crystal & system & functional & remark & result \\
\hline
SiO$_{2}$-covered Si(001) & O vacancy (charge 0; 0.3 Å into the Si from the interface; nearest its centre are Si at 1.3 Å, Si at 1.4 Å and O at 2.1 Å) in a stack & PBEsol on HSE06 geometries & atoms' shifts narrowly missed their lab check; one small model of the interface & initial-state O 1s binding-energy shift caused by the defect (one atom 3.8 Å from the defect's centre) 0.01 eV; initial-state Si 2p binding-energy shift caused by the defect (one atom 4.0 Å from the defect's centre) 0.08 eV; initial-state Si 2p binding-energy shift caused by the defect (one atom 4.2 Å from the defect's centre) 0.01 eV \\
amorphous SiO$_{2}$ with an amorphous Al$_{2}$O$_{3}$ overlayer & O vacancy (charge +2; 5.9 Å into the amorphous SiO2 from the interface; nearest its centre are O at 2.4 Å, Si at 2.5 Å and Si at 2.6 Å) in a stack & PBEsol on HSE06 geometries & atoms' shifts narrowly missed their lab check; one small model of the interface & initial-state O 1s binding-energy shift caused by the defect (one atom 2.4 Å from the defect's centre) 3.32 eV; initial-state Si 2p binding-energy shift caused by the defect (one atom 2.5 Å from the defect's centre) 2.97 eV; initial-state Si 2p binding-energy shift caused by the defect (one atom 2.6 Å from the defect's centre) 2.98 eV; initial-state O 1s binding-energy shift caused by the defect (one atom 2.7 Å from the defect's centre) 3.15 eV; initial-state O 1s binding-energy shift caused by the defect (mean over 2 atoms 2.8 Å from the defect's centre) 3.08 eV; initial-state O 1s binding-energy shift caused by the defect (one atom 3.2 Å from the defect's centre) 1.37 eV \\
amorphous SiO$_{2}$ film with TiN(001) top and bottom electrodes and 1.7 × 10¹⁴ cm⁻² of extra oxygen & interstitial H (2.0 Å into the amorphous SiO2 from the electrode's outer plane; nearest its centre are H at 0.0 Å, Si at 1.6 Å and Ti at 2.1 Å) in a stack & PBEsol on r2SCAN geometries & atoms' shifts narrowly missed their lab check; one small model of the interface & initial-state O 1s binding-energy shift caused by the defect (one atom 3.4 Å from the defect's centre) -0.73 eV; initial-state Ti 2p binding-energy shift caused by the defect (one atom 3.4 Å from the defect's centre) -0.26 eV; initial-state Ti 2p binding-energy shift caused by the defect (one atom 3.8 Å from the defect's centre) 0.01 eV; initial-state Si 2p binding-energy shift caused by the defect (one atom 3.9 Å from the defect's centre) -0.36 eV \\
m-HfO$_{2}$(010) between two W(110) contacts (5.6 extra O/nm²) & interstitial O (1.5 Å into the monoclinic HfO2(010) from the electrode's outer plane; nearest its centre are O at 0.0 Å, Hf at 2.0 Å and W at 2.0 Å) in a stack & PBEsol on r2SCAN geometries & atoms' shifts narrowly missed their lab check; one small model of the interface & initial-state O 1s binding-energy shift caused by the defect (one atom 3.4 Å from the defect's centre) 0.01 eV; initial-state O 1s binding-energy shift caused by the defect (one atom 3.5 Å from the defect's centre) -0.07 eV; initial-state O 1s binding-energy shift caused by the defect (one atom 3.6 Å from the defect's centre) 0.08 eV; initial-state W 4f binding-energy shift caused by the defect (one atom 3.6 Å from the defect's centre) 0.02 eV \\